Calculated properties

[G₀W₀@r2SCAN] Ba2CaTi3O9 (P4/mmm): calculated E_g^G₀W₀ = 3.50 eV